DFT results

| Crystal | Symmetry | Functional | Result |
|---|---|---|---|
| Ti2MnPt | Fm-3m | r2SCAN | interband ε2 at 0.5 eV 96; interband ε2 at 0.75 eV 51; interband ε2 at 1 eV 39; interband ε2 at 1.25 eV 31; interband ε2 at 1.5 eV 25; interband ε2 at 2 eV 16 |
| NiIr2 | P-3m1 | r2SCAN | interband ε2 at 0.5 eV 200; interband ε2 at 0.75 eV 127; interband ε2 at 1 eV 79; interband ε2 at 1.25 eV 47; interband ε2 at 1.5 eV 36; interband ε2 at 2 eV 25 |
| Sr2Ir4AlGe3 | No. 115 | r2SCAN | interband ε2 at 3 eV 11; interband ε2 at 5 eV 5.5 |
| Y3CoGa5 | No. 189 | r2SCAN | interband ε2 at 3 eV 20; interband ε2 at 5 eV 9.0 |
| Nb2NiGa3 | No. 194 | r2SCAN | interband ε2 at 3 eV 14; interband ε2 at 5 eV 13 |
| VCo6Ga | P4/mmm | r2SCAN | interband ε2 at 0.5 eV 60; interband ε2 at 0.75 eV 55; interband ε2 at 1 eV 65; interband ε2 at 1.25 eV 47; interband ε2 at 1.5 eV 42; interband ε2 at 2 eV 36 |
| La2AgAu4Al3 | No. 115 | r2SCAN | interband ε2 at 0.5 eV 93; interband ε2 at 0.75 eV 44; interband ε2 at 1 eV 35; interband ε2 at 1.25 eV 27; interband ε2 at 1.5 eV 21; interband ε2 at 2 eV 15 |
| Ag5Al3 | P1 | r2SCAN | interband ε2 at 3 eV 9.1; interband ε2 at 5 eV 3.7 |
| CaMgCu2Si2 | No. 164 | r2SCAN | interband ε2 at 0.5 eV 40; interband ε2 at 0.75 eV 19; interband ε2 at 1 eV 13; interband ε2 at 1.25 eV 13; interband ε2 at 1.5 eV 14; interband ε2 at 2 eV 6.4 |
| TiZn2Si | P4/mmm | r2SCAN | interband ε2 at 3 eV 17; interband ε2 at 5 eV 15 |
| Sc3CuGa3 | No. 12 | r2SCAN | interband ε2 at 3 eV 9.3; interband ε2 at 5 eV 11 |
| NdRu2B2 | Fddd | r2SCAN | interband ε2 at 0.5 eV 46; interband ε2 at 0.75 eV 29; interband ε2 at 1 eV 22; interband ε2 at 1.25 eV 21; interband ε2 at 1.5 eV 22; interband ε2 at 2 eV 24 |
| TiNb2Rh3 | No. 65 | r2SCAN | interband ε2 at 3 eV 23; interband ε2 at 5 eV 15 |
| Hf4PdAg | No. 123 | r2SCAN | interband ε2 at 0.5 eV 44; interband ε2 at 0.75 eV 37; interband ε2 at 1 eV 39; interband ε2 at 1.25 eV 29; interband ε2 at 1.5 eV 25; interband ε2 at 2 eV 21 |
| Nb2Zn3Al3 | Pmmm | r2SCAN | interband ε2 at 0.5 eV 16; interband ε2 at 0.75 eV 16; interband ε2 at 1 eV 14; interband ε2 at 1.25 eV 13; interband ε2 at 1.5 eV 13; interband ε2 at 2 eV 17 |
| SrNiPdIn5 | Imm2 | r2SCAN | interband ε2 at 3 eV 13; interband ε2 at 5 eV 5.5 |
| Sr2Pd3Cu | P63/mmc | r2SCAN | interband ε2 at 3 eV 11; interband ε2 at 5 eV 4.8 |
| τ-Ni21B6Sb2 | - | r2SCAN | interband ε2 at 3 eV 14; interband ε2 at 5 eV 7.3 |
| BaAu2Sn2 | P4/nmm | r2SCAN | interband ε2 at 0.5 eV 58; interband ε2 at 0.75 eV 27; interband ε2 at 1 eV 19; interband ε2 at 1.25 eV 20; interband ε2 at 1.5 eV 19; interband ε2 at 2 eV 14 |
| Cu3Au2Al2 | No. 12 | r2SCAN | interband ε2 at 3 eV 11; interband ε2 at 5 eV 6.0 |
| FeNi6Pd | No. 123 | r2SCAN | interband ε2 at 3 eV 11; interband ε2 at 5 eV 5.0 |
| ScRu4Ge3 | No. 139 | r2SCAN | interband ε2 at 3 eV 18; interband ε2 at 5 eV 14 |
| YSc2AgC | No. 123 | r2SCAN | interband ε2 at 3 eV 11; interband ε2 at 5 eV 8.3 |
| Ag5Sn | C2 | r2SCAN | interband ε2 at 0.5 eV 62; interband ε2 at 0.75 eV 92; interband ε2 at 1 eV 59; interband ε2 at 1.25 eV 34; interband ε2 at 1.5 eV 26; interband ε2 at 2 eV 13 |